{"compound": "Pca2₁ ZrO2 with Ce on 12.5% of cation sites, the dopants filling neighbouring cation planes one after another along a", "system": "zero stress, Zr28Ce4O64 supercell, single domain, axis 1 ∥ long axis, axis 3 ∥ P (fluorite reference)", "method": "hybrid DFT (HSE06)", "remark": "not checked against measurements", "piezoelectric constant d33 [pm/V]": -2.5, "piezoelectric constant d31 [pm/V]": -4.1, "piezoelectric constant d32 [pm/V]": -2.9, "piezoelectric constant d15 [pm/V]": -3.8, "piezoelectric constant d24 [pm/V]": 7.6, "piezoelectric constant d33,f of a clamped film (along c) [pm/V]": -4.53}
{"compound": "Ba,Ta-codoped polar orthorhombic HfO2 (Pca2₁) with 6.25% Ba and 12.5% Ta on the cation sites", "system": "zero stress, single Hf26Ta4Ba2O64 SQS, single domain, axis 1 ∥ long axis, axis 3 ∥ P (fluorite reference)", "method": "hybrid DFT (HSE06)", "remark": "not checked against measurements", "piezoelectric constant d33 [pm/V]": -3.1, "piezoelectric constant d31 [pm/V]": -11.2, "piezoelectric constant d32 [pm/V]": -2.6, "piezoelectric constant d15 [pm/V]": -8.1, "piezoelectric constant d24 [pm/V]": 3.2, "piezoelectric constant d33,f of a clamped film (along c) [pm/V]": -5.82}
{"compound": "w-Zn0.67Mg0.33O with 4.17% Ti and 4.17% compensating vacancies on the cation sublattice", "system": "zero external stress, random alloy modelled by one Zn28Mg16Ti2O48 SQS, no domain walls", "method": "DFT (LDA)", "remark": "the same calculation in r2SCAN+rVV10 missed its lab check", "piezoelectric constant d33 [pm/V]": 38.1, "piezoelectric constant d31 [pm/V]": -13.7, "piezoelectric constant d15 [pm/V]": -10.1, "piezoelectric constant d33,f of a clamped film (along c) [pm/V]": 16.18}
{"compound": "Pca21-phase ZrO2 with magnesium on 3.12% of its cation sites, 1.56% of its O sites vacant to compensate and a further 3.12% vacant without compensation", "system": "zero stress, single Zr31MgO61 SQS, single domain, axis 1 ∥ long axis, axis 3 ∥ P (fluorite reference)", "method": "hybrid DFT (HSE06)", "remark": "not checked against measurements; functionals disagree widely", "piezoelectric constant d33 [pm/V]": -1.9, "piezoelectric constant d33,f of a clamped film (along c) [pm/V]": -2.83}
{"compound": "wurtzite-type ZnS with magnesium substituted on 33.3% of the cation sites", "system": "zero external stress, random alloy modelled by one Zn32Mg16S48 SQS, no domain walls", "method": "DFT (r2SCAN)", "remark": "not checked against measurements", "piezoelectric constant d33 [pm/V]": 4.3, "piezoelectric constant d31 [pm/V]": -2.3, "piezoelectric constant d15 [pm/V]": -5.9, "piezoelectric constant d33,f of a clamped film (along c) [pm/V]": 2.63}
{"compound": "polar orthorhombic (Pca21) ZrO2 with C on 1.56% of the anion sites and compensating vacancies on 1.56% of the O sites", "system": "zero stress, Zr32CO62 supercell, single domain, axis 1 ∥ long axis, axis 3 ∥ P (fluorite reference)", "method": "DFT (LDA)", "remark": "not checked against measurements", "piezoelectric constant d33 [pm/V]": -2.5, "piezoelectric constant d31 [pm/V]": 0.3, "piezoelectric constant d32 [pm/V]": -2.8, "piezoelectric constant d15 [pm/V]": -0.4, "piezoelectric constant d24 [pm/V]": 13.0, "piezoelectric constant d33,f of a clamped film (along c) [pm/V]": -3.32}
{"compound": "Ca,Ta-codoped polar orthorhombic HfO2 (Pca2₁) with 6.25% Ca and 12.5% Ta on the cation sites", "system": "zero stress, single Hf26Ta4Ca2O64 SQS, single domain, axis 1 ∥ long axis, axis 3 ∥ P (fluorite reference)", "method": "DFT-PBEsol", "remark": "not checked against measurements", "piezoelectric constant d33 [pm/V]": -1.7, "piezoelectric constant d31 [pm/V]": -3.1, "piezoelectric constant d32 [pm/V]": -1.8, "piezoelectric constant d15 [pm/V]": -1.2, "piezoelectric constant d24 [pm/V]": 13.3, "piezoelectric constant d33,f of a clamped film (along c) [pm/V]": -3.33}
{"compound": "polar orthorhombic (Pca21) HfO2 with V on 12.5% of the cation sites and N on 6.25% of the anion sites", "system": "stress-free, one quasi-random Hf28V4O60N4 cell, single domain, axis 1 the long one and 3 along the polarization as counted from fluorite", "method": "DFT (r2SCAN)", "remark": "not checked against measurements", "piezoelectric constant d33 [pm/V]": -4.4, "piezoelectric constant d31 [pm/V]": -13.1, "piezoelectric constant d32 [pm/V]": 2.1, "piezoelectric constant d15 [pm/V]": -13.6, "piezoelectric constant d24 [pm/V]": 5.9, "piezoelectric constant d33,f of a clamped film (along c) [pm/V]": -5.64}
{"compound": "Pca21-phase HfO2 doped with 3.12% Al and 3.12% Y (cation-site basis) and containing 1.56% compensating O vacancies (O-site basis)", "system": "zero stress, single Hf30AlYO63 SQS, single domain, axis 1 ∥ long axis, axis 3 ∥ P (fluorite reference)", "method": "hybrid DFT (HSE06)", "remark": "not checked against measurements", "piezoelectric constant d33 [pm/V]": -1.9, "piezoelectric constant d31 [pm/V]": -5.4, "piezoelectric constant d32 [pm/V]": -1.1, "piezoelectric constant d15 [pm/V]": -4.6, "piezoelectric constant d24 [pm/V]": 6.3, "piezoelectric constant d33,f of a clamped film (along c) [pm/V]": -3.42}
{"compound": "wurtzite GaN with Ca on 4.17% of the cation sites and Sn on 4.17% of the cation sites", "system": "stress-free, one quasi-random Ga44Ca2Sn2N48 cell, single domain", "method": "DFT-PBEsol", "remark": "the same calculation in r2SCAN+rVV10 missed its lab check", "piezoelectric constant d33 [pm/V]": 3.5, "piezoelectric constant d31 [pm/V]": -1.8, "piezoelectric constant d15 [pm/V]": -3.8, "piezoelectric constant d33,f of a clamped film (along c) [pm/V]": 2.46}
{"compound": "polar orthorhombic (Pca21) Hf0.5Zr0.5O2 with Ge on 3.12% of the cation sites and Ce on 3.12% of the cation sites", "system": "stress-free, one quasi-random Hf15Zr15GeCeO64 cell, single domain, axis 1 the long one and 3 along the polarization as counted from fluorite", "method": "DFT-PBEsol", "remark": "not checked against measurements", "piezoelectric constant d33 [pm/V]": -2.4, "piezoelectric constant d31 [pm/V]": -3.1, "piezoelectric constant d32 [pm/V]": -2.3, "piezoelectric constant d15 [pm/V]": -3.1, "piezoelectric constant d24 [pm/V]": 9.5, "piezoelectric constant d33,f of a clamped film (along c) [pm/V]": -4.13}
{"compound": "wurtzite GaN with Mg on 16.7% of the cation sites and Sn on 16.7% of the cation sites", "system": "stress-free, one quasi-random Ga32Mg8Sn8N48 cell, single domain", "method": "hybrid DFT (HSE06)", "remark": "the same calculation in r2SCAN+rVV10 missed its lab check", "piezoelectric constant d33 [pm/V]": 4.5, "piezoelectric constant d31 [pm/V]": -2.1, "piezoelectric constant d15 [pm/V]": -3.9, "piezoelectric constant d33,f of a clamped film (along c) [pm/V]": 3.29}
{"compound": "Sr,Ta-codoped polar orthorhombic Hf0.5Zr0.5O2 (Pca2₁) with 6.25% Sr and 12.5% Ta on the cation sites", "system": "zero stress, single Hf13Zr13Ta4Sr2O64 SQS, single domain, axis 1 ∥ long axis, axis 3 ∥ P (fluorite reference)", "method": "r2SCAN+rVV10", "remark": "not checked against measurements", "piezoelectric constant d33 [pm/V]": -0.9, "piezoelectric constant d31 [pm/V]": -4.2, "piezoelectric constant d32 [pm/V]": -3.4, "piezoelectric constant d15 [pm/V]": -2.1, "piezoelectric constant d24 [pm/V]": 11.4, "piezoelectric constant d33,f of a clamped film (along c) [pm/V]": -3.17}
{"compound": "Ga,P-codoped polar orthorhombic Hf0.5Zr0.5O2 (Pca2₁) with 3.12% Ga and 3.12% P on the cation sites", "system": "zero stress, single Hf15Zr15GaPO64 SQS, single domain, axis 1 ∥ long axis, axis 3 ∥ P (fluorite reference)", "method": "DFT (r2SCAN)", "remark": "not checked against measurements", "piezoelectric constant d33 [pm/V]": -1.5, "piezoelectric constant d31 [pm/V]": -7.0, "piezoelectric constant d32 [pm/V]": -2.9, "piezoelectric constant d15 [pm/V]": -5.1, "piezoelectric constant d24 [pm/V]": 8.7, "piezoelectric constant d33,f of a clamped film (along c) [pm/V]": -4.24}